Calculated properties

Na₃F₂Cl (No. 164)
functional: DFT-PBEsol
formation energy per atom: -2.36 eV/atom

CdZn₃SeTeS₂ (No. 38)
functional: DFT-r2SCAN
formation energy per atom: -0.79 eV/atom

HfNb₅N₆ (No. 187)
functional: DFT-PBEsol
formation energy per atom: -1.40 eV/atom

MgMnPt₄Au₂N₂ (No. 139)
functional: DFT (LDA)
remark: not the ground state; doubtful: it includes the strain energy of another functional's geometry
formation energy per atom: -0.13 eV/atom

AgAlTe₂ (No. 31)
functional: r2SCAN+rVV10
remark: doubtful: it includes the strain energy of another functional's geometry
formation energy per atom: -0.32 eV/atom

TaPt (No. 63)
functional: DFT-r2SCAN
formation energy per atom: -0.60 eV/atom

Cd₃Hg₂Se₂Te₃ (No. 160)
functional: PET-OMAD-S (machine-learned potential)
formation energy per atom: -0.32 eV/atom

ordered Ta₀.₅Nb₀.₅Mn (No. 123)
functional: DFT-PBEsol
formation energy per atom: -0.22 eV/atom

InAl₂P₂Sb (No. 44)
functional: DFT-r2SCAN
formation energy per atom: -0.45 eV/atom

Hf2TaNbN4 (P3m1)
functional: OFR2
remark: doubtful: it includes the strain energy of another functional's geometry
formation energy per atom: -1.63 eV/atom

TiTa2Al4 (I4/mmm)
functional: DFT-PBEsol
formation energy per atom: -0.22 eV/atom

K2AcLaSe4 (P2/m)
functional: AM05
remark: doubtful: it includes the strain energy of another functional's geometry
formation energy per atom: -1.77 eV/atom

ordered Zr₀.₅Ti₀.₅O₂ (No. 119)
functional: MS-PBEl
formation energy per atom: -3.22 eV/atom
experiment: ZrTiO4 (Pbcn): formation enthalpy -2024.1 kJ/mol, or -3.4964 eV/atom (298 K)

In₂SnGeTe₄ (No. 10)
functional: mBEEF
remark: doubtful: it includes the strain energy of another functional's geometry
formation energy per atom: -0.19 eV/atom

RbGeH₃ (No. 160)
functional: DFT (LDA)
formation energy per atom: -0.29 eV/atom

InAl₂S₃ (No. 12)
functional: rVV10
formation energy per atom: -0.85 eV/atom